We ran LDA on Hf3 N2 in R-3c, No. 167 (remark: doubtful: it includes the strain energy of another functional's geometry) and found that its formation energy is -2.0 eV/atom.

When the (001) facet of Al3 La1 O6 in C2/c, No. 15 (d_slab = 8.2 Å) is calculated with GGA-PBEsol, the ionization energy is 6.0 eV.

We ran GGA-PBEsol on a scandium-for-hafnium substitution in Ag3 Hf1 S4 in P-43m, No. 215 (1-in-4 replacement) and found that its substitution energy is 1.0 eV.

We ran HSE on Nb2 Se4 V1 in C2/m, No. 12 (remark: not the ground state) and found that its calculated band gap is 0.0 eV.

We ran r²SCAN on a gallium-for-silicon substitution in akimotoite (MgSiO3) (1-in-8 replacement) and found that its substitution energy is 5.2 eV.

We ran HISS on the (110) surface of NbRuNiAl in F-43m (10.7 Å film) (remark: doubtful: it includes the strain energy of another functional's geometry) and found that its surface energy is 2.1 J/m2.

When B substituting for C (next to 1 Si and 3 Ti) in WTiSi3C5 in P3m1 (1 in 20) is calculated with optB86b-vdW (remark: doubtful: it includes the strain energy of another functional's geometry), the substitution energy is 1.7 eV.

When ordered Ca3Sn0.5Si0.5O in Fm-3m, No. 225 is calculated with MS1, the volume is 22 Å³/atom.

When ordered MgS0.75Te0.25 in P-4m2, No. 115 is calculated with HSE, the lattice constant a is 4.161 Å, the lattice constant c is 11.57 Å, the density is 2.662 g/cm³, the mean distance to the nearest neighbour is 2.505 Å and the mean distance from Te to its 4 nearest neighbours is 2.732 Å.

We ran GGA-PBEsol on a neutral missing copper atom in Al3 Cu1 Ni4 in P4/mmm, No. 123 (32-atom supercell, referenced to the pure elements) and found that its formation energy is 1.3 eV.

When a neutral sulfur interstitial in Au1 La1 S2 in Pc, No. 7 (32-atom supercell, referenced to the pure elements) is calculated with GGA-PBEsol, the formation energy is -0.1 eV.

We ran GGA-PBEsol on the (100) facet of Sb1 Sc1 Sr1 in P4/nmm, No. 129 (d_slab = 11.3 Å) and found that its density of states within about 0.2 eV of the Fermi level is 1.219 states/eV per atom.

When the (100) facet of Ca4 Se5 Y1 in I4/m, No. 87 (d_slab = 9.2 Å) is calculated with LDA, the calculated band gap is 0.0 eV.

When the (100) surface of SrScHfPt2 in I-4m2 (6.8 Å film) is calculated with rev-vdW-DF2, the work function is 3.6 eV.

When Ag3 Cu1 in P4/nmm, No. 129 is calculated with EAM (force field), the volume is 16 Å³/atom.

We ran r²SCAN on the (001) facet of Ni1 Pd4 in I4/mmm, No. 139 (d_slab = 9.3 Å) and found that its mean distance to the nearest neighbour is 2.639 Å, its distance between the film's outermost nuclei is 7.289 Å and its shortest distance between two atoms is 2.563 Å.

We ran HISS on a neutral missing titanium atom in Ge2 Nb1 Ti2 in P4/mbm, No. 127 (simulation box of 40 atoms) and found that its density of states within about 0.4 eV of the Fermi level is 0.390 states/eV per atom.

We ran TASK on the (110) facet of Mg3 Mo1 N4 in C2/m, No. 12 (d_slab = 11.2 Å) and found that its electron affinity is 1.4 eV.

We ran rVV10 on a freestanding sheet of Co1 Nb1 Te2 in P3m1, No. 156 (1-layer) (remark: doubtful) and found that its electron affinity is 4.6 eV.

When the (11-20) surface of VWAl in P3m1 (4.3 Å film) is calculated with r²SCAN, the surface energy is 2.7 J/m2.

We ran HSE on the (11-20) facet of Ca1 Cu2 Mg1 P2 in P-3m1, No. 164 (d_slab = 7.9 Å) and found that its calculated smallest direct gap is 1.052 eV.

We ran PET-OMat-S (machine-learned potential) on the (100) facet of Nb2 Ta2 Ti1 in C2/m, No. 12 (d_slab = 20.0 Å) and found that its surface energy is 2.5 J/m2.

When MnCu2Ge in Cmcm is calculated with r²SCAN (remark: doubtful), the volume is 13 Å³/atom.

When Lu2Au2Sn in P42/mnm is calculated with r²SCAN, the lattice constant a is 7.751 Å, the lattice constant c is 7.332 Å, the density is 13.01 g/cm³, the mean distance to the nearest neighbour is 2.894 Å and the shortest distance between two atoms is 2.822 Å.